Calculations on ZrSiC2 in No. 160 (biaxial ε_∥ = +4.5%, (0001) plane) with PBE0 yield a computed minimum direct energy gap of 2.708 eV.

Calculations on PbRu2HfO6 in P4/mmm with r2SCAN yield a N(E_F) of 0.606 states/eV per atom.

With LDA, we obtain for Th2SbN2 in No. 139 a DOS within ~0.2 eV of E_F of 0.196 states/eV per atom.

With GFN1-xTB (tight binding), we obtain for Pb5SSeTe3 in No. 107 (+1.6% axial strain in the [001] direction) an average volume per atom of 28.4 Å3/atom.

Calculations on GaLiSSe in No. 24 with SevenNet-0 (machine-learned potential) yield an arithmetic mean of the Voigt and Reuss shear moduli of 17.09 GPa, a polycrystalline Young's modulus (Hill) of 44.03 GPa, a Poisson's ratio ν_H in the Hill approximation of 0.288, a longitudinal acoustic velocity (polycrystalline average) of 4.051 km s⁻¹, an isotropic aggregate V_S of 2.210 km s⁻¹ and a Debye characteristic temperature from elastic data of 260.8 K.

In the lab, unstrained CoAl (Pm-3m) shows a band gap of 0 eV (metallic, no gap). With LDA, we obtain for CoAl in No. 221 (lattice fixed to that of SiCo) a computed bandgap of 0.00 eV.

With GFN1-xTB (tight binding), we obtain for Sn2Si5C2Ge5 in No. 160 (-2% axial strain in the [0001] direction) a DOS within ~0.4 eV of E_F of 0.139 states/eV per atom.

Calculations on Cd3Al3InSc2O12 in No. 8 (lattice fixed to that of Sc2InAl3Mg3O12) with PBEsol (remark: doubtful) yield a directionally averaged hole effective mass (harmonic mean) of 2.695 m_e.

With LAK, we obtain for MnFe2Pt3Ni6 in Pmm2 (+1.2% biaxial strain in the (100) plane) a net spin moment of 1.35 μB per atom.

With PBEsol, we obtain for Ti5Zr in No. 187 (under 20 GPa) a relative volume change of -12.83 %.

Calculations on Al2Mo3Nb3 in No. 25 (-0.8% axial strain in the [100] direction) with r2SCAN yield an a of 5.018 Å, a lattice parameter b of 5.079 Å, a c lattice constant of 5.065 Å, a ρ_calc of 7.982 g/cm³, an average nearest-neighbour interatomic distance of 2.583 Å and a shortest Al–neighbor distance in the first coordination shell of 2.805 Å.

With GFN1-xTB (tight binding), we obtain for ordered AlSb0.25P0.75 in No. 215 an arithmetic mean of the Voigt and Reuss shear moduli of 31.15 GPa, a polycrystalline Young's modulus (Hill) of 81.74 GPa, an elastic stiffness constant C11 of 100.5 GPa, an elastic stiffness constant C12 of 58.57 GPa, an elastic stiffness constant C44 of 40.63 GPa and a Poisson's ratio ν_H in the Hill approximation of 0.312.

With GFN1-xTB (tight binding), we obtain for Ga5InN6 in No. 8 (biaxial ε_∥ = +4.5%, (001) plane) an average volume per atom of 14.3 Å3/atom.

Calculations on ordered Sn0.5Si0.5O2 in No. 4 with rigid-ion Morse (force field) (remark: doubtful: it relaxed to a cell whose proportions differ from the given one's by over 8%; without LO-TO splitting) yield a maximum zone-center phonon frequency (no LO-TO splitting) of 1018 cm^-1.

With PBEsol, we obtain for ordered W0.75Mo0.25O3 in No. 75 a lowest Γ-point phonon frequency excluding acoustic modes (imaginary reported as negative) of -203.2 cm^-1.

Calculations on SbTe2I in No. 51 with PET-MAD-S 1.6 (machine-learned potential) yield an arithmetic mean of the Voigt and Reuss shear moduli of 8.22 GPa, a polycrystalline Young's modulus (Hill) of 21.95 GPa, a Poisson's ratio ν_H in the Hill approximation of 0.335, a longitudinal acoustic velocity (polycrystalline average) of 2.444 km s⁻¹, an isotropic aggregate V_S of 1.217 km s⁻¹ and a Debye characteristic temperature from elastic data of 121.2 K.

With PBEsol, we obtain for Si5C3Ge2 in No. 119 (biaxial ε_∥ = -0.8%, (001) plane) an a of 3.287 Å, a c lattice constant of 25.28 Å, a ρ_calc of 3.912 g/cm³, an average nearest-neighbour interatomic distance of 2.007 Å, a shortest Ge–neighbor distance in the first coordination shell of 2.321 Å and a first-shell Ge bond distance (max.) of 2.323 Å.

With LDA, we obtain for CrWSn2S8 in No. 25 (remark: doubtful: the cells may differ in a second way, such as a distortion that only some of them made, so their differences needn't come from the stated change) an average volume per atom of 18.9 Å3/atom.

Calculations on BiTb2O2 in No. 139 (biaxial ε_∥ = +3%, (100) plane) with PBE yield a DOS within ~0.2 eV of E_F of 1.722 states/eV per atom, a near-E_F spin polarization of -92.66 %, a highest spin moment of any atom of 5.738 Bohr magnetons and a ⟨σ_∥⟩ (tension positive) of 2.498 GPa.

Calculations on Zr2N2ClBr in No. 25 with PBE (remark: doubtful) yield a directionally averaged hole effective mass (harmonic mean) of 0.688 m_e.

With MACE-MPA-0 (machine-learned potential), we obtain for In3AlB2P6 in Cm (at 2.5 GPa) an average volume per atom of 19.4 Å3/atom.

With LDA, we obtain for NiCoFe2 in No. 47 (biaxial ε_∥ = -1%, (001) plane) a net spin moment of 1.11 μB per atom.

Calculations on ordered AlP0.5As0.5 in No. 160 with r²SCAN+D3(BJ) (remark: without LO-TO splitting) yield a maximum zone-center phonon frequency (no LO-TO splitting) of 428 cm^-1.

Calculations on a freestanding sheet of TaSTe with SevenNet-0 (machine-learned potential) yield a lowest Γ-point phonon frequency excluding acoustic modes (imaginary reported as negative) of 73.81 cm^-1.